DFT results

When CaLa4S5 [I4/m] is calculated with r2SCAN+rVV10, the reflectance (450 nm) is 15 %, the reflectance (550 nm) is 13 %, the reflectance (633 nm) is 48 % and the reflectance (650 nm) is 55 %. When NbNi2P2 [P-3m1, #164] is calculated with r²SCAN, the reflectance (450 nm) is 50 %, the reflectance (550 nm) is 53 %, the reflectance (633 nm) is 56 % and the reflectance (650 nm) is 56 %. We ran r²SCAN on Fe2Co2NiIrAl2 [P-4m2, #115] and found that its reflectance (450 nm) is 59 %, its reflectance (550 nm) is 55 %, its reflectance (633 nm) is 53 % and its reflectance (650 nm) is 52 %. We ran r²SCAN on La2Pt3ZnAl4 [P-4m2, #115] and found that its reflectance (450 nm) is 52 %, its reflectance (550 nm) is 56 %, its reflectance (633 nm) is 59 % and its reflectance (650 nm) is 61 %. We ran r²SCAN on Sc3Co2In [P4/mmm, #123] and found that its reflectance (450 nm) is 48 %, its reflectance (550 nm) is 48 %, its reflectance (633 nm) is 46 % and its reflectance (650 nm) is 45 %. We ran r²SCAN on MgRh2P [Cmcm, #63] and found that its reflectance (450 nm) is 42 %, its reflectance (550 nm) is 40 %, its reflectance (633 nm) is 41 % and its reflectance (650 nm) is 42 %. We ran r²SCAN on Y4InGa12 [Im-3m] and found that its reflectance (450 nm) is 66 %, its reflectance (550 nm) is 71 %, its reflectance (633 nm) is 71 % and its reflectance (650 nm) is 70 %. We ran r²SCAN on Pt12AuSb3 [P4/mmm, #123] and found that its reflectance (450 nm) is 61 %, its reflectance (550 nm) is 60 %, its reflectance (633 nm) is 59 % and its reflectance (650 nm) is 59 %. We ran r²SCAN on TiNiP2 [P4/nmm] and found that its reflectance (450 nm) is 58 %, its reflectance (550 nm) is 59 %, its reflectance (633 nm) is 59 % and its reflectance (650 nm) is 59 %. We ran r²SCAN on Sc2Mg5In [Amm2, #38] and found that its reflectance (450 nm) is 53 %, its reflectance (550 nm) is 59 %, its reflectance (633 nm) is 61 % and its reflectance (650 nm) is 61 %. We ran r2SCAN+rVV10 on AuSnSe2 [R-3m, #166] and found that its reflectance (450 nm) is 28 %, its reflectance (550 nm) is 28 %, its reflectance (633 nm) is 30 % and its reflectance (650 nm) is 31 %. We ran r²SCAN on BaCu6Ge2 [P4/mmm, #123] and found that its reflectance (450 nm) is 56 %, its reflectance (550 nm) is 62 %, its reflectance (633 nm) is 61 % and its reflectance (650 nm) is 61 %.